Crystal; System; Functional; Remark; Result
C2H6 on the (111) surface of iridium; -; rev-vdW-DF2; this method missed its lab check; "binding energy to the surface (negative if bound) -0.27 eV; energy of formation from CH4(g) and H2(g) 0.45 eV"
(1,3-cyclohexadiene)(methylcyclopentadienyl)iridium adsorbed on α-cristobalite SiO2(101) with 4.9 single silanols per nm²; coverage 0.61 per nm², intact; HSE06-D3//r2SCAN+rVV10; the same calculation in r2SCAN+rVV10 missed its lab check; ΔE_ads (negative means binding) -1.01 eV
Mo((CH3)3CN)2(N(CH3)2)2 adsorbed on Mo(321) precovered with 5.4 Al per nm²; 1.67 nm² cell; RPBE//rev-vdW-DF2; the same calculation in rev-vdW-DF2 missed its lab check on clean surfaces; binding energy to the surface (negative if bound) 0.96 eV
acetic acid adsorbed on bare monoclinic HfO2(-111); coverage 0.76 per nm², intact; RPA@PBEsol//r2SCAN+rVV10; "not checked against measurements; at best metastable, as a reacted form is lower in r2SCAN+rVV10"; ΔE_ads (negative means binding) -1.52 eV
TaF5 on Si(100)(2×1) with a single OH and a single H on each dimer, the OH groups aligned on one side of the row; coverage 0.85 per nm², intact; rev-vdW-DF2//r2SCAN+rVV10; "not checked against measurements; counts from the monomer, though the vapour can be largely dimers"; ΔE_ads (negative means binding) -1.34 eV
CO adsorbed on Ru(0001) with an O precoverage of 7.9 nm⁻²; 1.02 nm² cell; rev-vdW-DF2; this method missed its lab check on clean surfaces; "binding energy to the surface (negative if bound) -1.65 eV; ΔE_ads relative to the clean surface (positive = weaker adsorption) 0.38 eV"
WCl5/Rh(111), clean surface; coverage 1.01 per nm², intact; rev-vdW-DF2; "the same calculation in r2SCAN+rVV10 missed its lab check; the clean slab may have lower forms; at best metastable, as a reacted form is lower in r2SCAN+rVV10"; ΔE_ads (negative means binding) -4.02 eV
TaCl5 adsorbed on TiN(111), with a full layer of NH in the places of the next N; coverage 1.08 per nm², intact; vdW-DF2; "not checked against measurements; an idealized termination"; ΔE_ads (negative means binding) -0.96 eV
AlMe2Cl adsorbed on amorphous Si3N4 with 4.3 F and 4.3 NH per nm²; coverage 0.86 per nm², intact; HSE06-D3//r2SCAN+rVV10; "not checked against measurements; one small patch, and a learned potential made the glass; counts from the monomer, though the vapour can be largely dimers; the surface is metastable, as it has a lower form"; ΔE_ads (negative means binding) -1.43 eV
atomic F adsorbed on amorphous Al2O3 with 7.2 F per nm²; coverage 0.90 per nm²; RPBE-D3//r2SCAN+rVV10; "not checked against measurements; one small patch, and a learned potential made the glass; the surface is metastable, as it has a lower form; a bond of the surface opens"; "ΔE_ads (negative means binding) -2.53 eV; adsorption energy referenced to half a gas-phase F2 molecule -1.55 eV"
IrF5 adsorbed on Al/Ir-terminated IrAl(110); -; rev-vdW-DF2; "this method missed its lab check; some starts fell apart, so it may be short-lived"; "binding energy to the surface (negative if bound) -5.98 eV; formation energy, ΔE_form, using solid Ir, HF gas and H2 gas as references 0.34 eV"
Sn(NMe2)4 adsorbed on Si0.5Ge0.5(100)-(2×1), with one H on each dimer atom; coverage 0.82 per nm², intact; ωB97M-V//r2SCAN+rVV10; "not checked against measurements; one random arrangement of the alloy; at best metastable, as a reacted form is lower in r2SCAN+rVV10"; ΔE_ads (negative means binding) -0.82 eV
Al(CH3)Cl2(ads) on Al-terminated CuAl2(001), θ phase; -; rev-vdW-DF2; this method missed its lab check; "binding energy to the surface (negative if bound) -1.64 eV; reaction energy to form it from solid aluminum and gaseous CH4, HCl and H2 -3.17 eV"
CH2NH on the (111) surface of copper; -; optB88-vdW//rev-vdW-DF2; the same calculation in rev-vdW-DF2 missed its lab check; "binding energy to the surface (negative if bound) -0.76 eV; E_form (ref. CH4(g), NH3(g), H2(g)) 1.58 eV"